Simulation summary

Within DFT-r2SCAN, Ca3As2O6 (No. 14) is found to have a cell volume per atom of 15.4 Å^3/atom. KAu5Ga8 (P-3m1) was studied in DFT-r2SCAN, where its E_f equals -0.22 eV/atom. Within DFT-r2SCAN, primitive tetragonal YRh4B4 is found to have a net spin moment of 0.00 Bohr magnetons per atom. Ti11Ge4Si (No. 97) was studied in DFT-r2SCAN, where its theoretical density equals 5.45 g/cm³, its cohesive energy (E_coh) equals 5.04 eV/atom and its Fermi-level density of states equals 1.019 per eV per atom. Within DD-r2SCANH with spin-orbit coupling, Pb4Hf3TiO12 (Pc) is found to have a calculated VBM–CBM gap of 4.17 eV. Li4HgP2 (No. 9) was studied in r2SCAN+rVV10, where its cell volume per atom equals 15.6 Å^3/atom. Within DFT-r2SCAN, orthorhombic LuGaO3 is found to have a largest eigenvalue of κ_lat (r2SCAN, phonon BTE, T = 300 K) of 6.46 W/m·K. Within HSE06+D3, InGaO2 (No. 140) is found to have an E_f of -1.37 eV/atom. Cu6As4S9 (P21) (temperature: 300) was studied in r2SCAN+rVV10, where its c-axis lattice thermal conductivity at 300 K from the Boltzmann transport equation with r2SCAN equals 2.85 W/m·K. the BiTeF (10-11) surface (No. 166) was studied in DFT-r2SCAN, where its ionization energy equals 5.17 eV. SrMg2Pd2 (I4/mmm) was studied in DFT-r2SCAN, where its bulk modulus B0 equals 60 GPa. Li2Ag4Te3 (No. 164) was studied in r2SCAN+D4, where its calculated min. direct gap equals 0.59 eV. LaThSbS (No. 160) was studied in DFT-r2SCAN, where its net spin moment equals 0.00 Bohr magnetons per atom. SnSiO4 (No. 2) (wavelength: 248, thickness: 2000, diameter: 80, bias: 5, gap: HSE06, bands: semilocal) was studied in a photodiode's simulation (drift-diffusion, with HSE06's gap and AMSET on r2SCAN's bands), where its PD bandwidth equals 4.58 GHz, its QE at 248 nm equals 100 %, its bandwidth-efficiency product (BEP) equals 4.58 GHz and its J_sat equals 297.8 A/cm². CdAl4P4S (No. 82) was studied in DFT-r2SCAN, where its bulk modulus B0 equals 81 GPa. Mn2PdO6 (No. 162) was studied in r2SCAN+U, where its net spin moment equals 0.00 Bohr magnetons per atom.